Simulation summary

## ReO3-type tungstic oxide, (001) in-plane biaxial strain of +2.4%
DFT-LDA results
min. optical phonon freq. at Γ (imag. as negative): -366.1 cm-1

## PbFCl-type SrFBr
WC results
electron band mass: 0.51 m₀